Computed values

Formula; Symmetry; Case; Theory; Remark; Result
[Co(NH3)5(H2O)]³⁺(aq) ⇌ [Co(NH3)5(OH)]²⁺(aq) + H⁺(aq); -; -; ωB97M-V/C-PCM//B3LYP-D4 with no outer waters and a literature proton hydration energy; the same calculation in ωB97M-V/SMD missed its lab check; pKa value at 25 °C -1.4
diamond cubic Si; Fd-3m; Sn on Si's site next to a vacancy of Si, charge +1, spin 1/2, about C2h symmetry, nucleus: Si with 4 Si at 2.36 to 2.39 Å, 3.92 Å from the atom with the most spin, mean of 2 alike; r²SCAN on HSE06 geometries; sensitive to the k-mesh; Voronoi atomic spin population ρ 0.015 electrons
the gas-phase reaction Ru(EtCp)2 + HF → Ru(EtCp)F + EtCpH; -; -; PBE0-D3(BJ); "not checked against measurements; the saddle lies below the separated products; the barrier from the reactants' complex may be much higher"; "one-step barrier height in enthalpy at 298 K with respect to the free reactants 165.2 kJ/mol; Eyring activation entropy of one step at 298 K and 1 bar, with separated reactants as reference -122 J/(mol K)"
free-standing 2H-phase WSe2 monolayer with one Se atom replaced by CN; -; -; rev-vdW-DF2; "a lower bound, as the guest's own compounds aren't counted; not checked against measurements"; "E_form (neutral), W-rich, C from graphite and N from N2(g) 2.34 eV; E_form (neutral), Se-rich, C from graphite and N from N2(g) 3.08 eV"
methylated silica glass (SiCOH) with equal numbers of methyl groups and Si atoms (simulation cell Si22C22O33H66); -; reaction Si-CH3 + HF → Si-F + CH4 of one molecule with one Si-CH3 bond, at one 1.84 Å bond picked as typical, with the attacked Si bonded to 3 O and 1 C, and the leaving C to 3 H and 1 Si at angles of 109°, 111° and 113° to the bond; r²SCAN+rVV10; "barely checked against measurements; the glass is a bond-switching model; probably about 0.2 eV too low, to judge by coupled cluster on molecules"; "E(TS) − E(free molecule) − E(empty glass) 1.40 eV; activation energy relative to the molecule's lowest-energy state next to the bond 1.84 eV"
clean MgO(100); -; "C atom (bonded to H, 2 C and Zr; one of 5 alike) of intact adsorbed ZrCp(NMe2)3, coverage 0.71 per nm²"; HSE06 ΔSCF on r²SCAN+rVV10 geometries; "its lab check passed, but had no case like this; a bond of the surface opens"; C 1s core ionization energy (relative to the vacuum level of the surface with no adsorbate, calibrated using one experimental peak) 289.06 eV
reaction Nb(CH3O)5(g) + 4 SiH3Cl(g) → NbSi2(s) + 2 SiCl2(g) + 5 CO(g) + 27/2 H2(g); -; -; optB88-vdW//rev-vdW-DF2; this method missed its lab check, putting depositions too far uphill; "ΔE_rxn (electronic) 12.16 eV; Gibbs reaction energy at 200 °C, all gases at 1 bar each 0.72 eV; Gibbs reaction energy at 300 °C, all gases at 1 bar each -1.22 eV; Gibbs reaction energy at 400 °C, all gases at 1 bar each -3.18 eV"
(101)-oriented α-cristobalite SiO2 with a single-silanol surface concentration of 4.9 × 10¹⁴ cm⁻²; -; "O atom (in C2H6GaO3; bonded to 2 O) of the adsorbed product of the step O-GaMe2* + O3 → O-GaMe(CH2-OOOH)* (earlier: GaMe3 binds at O-H and loses Me as CH4), coverage 0.61 per nm²"; r²SCAN ΔSCF on r²SCAN+rVV10 geometries; "not checked against measurements; the product may have lower forms; less sure, as electrons probably drifted into a level that the hole pulls down"; "core-level O 1s binding-energy shift (relative to O bonded to 2 O in gaseous O3) -7.02 eV; final-state (screening) part of the O 1s shift (relative to O bonded to 2 O in gaseous O3) -2.35 eV"